laurionite-type HPbOI (010) surface, 4.2 Å film by DFT (r2SCAN) -> ionization energy 5.6 eV
Rb2ZrBr6, film, in (111) orientation,, about 12 Å thick (on the ordered crystal's own axes) by hybrid DFT (HSE06) -> ionization energy 7.1 eV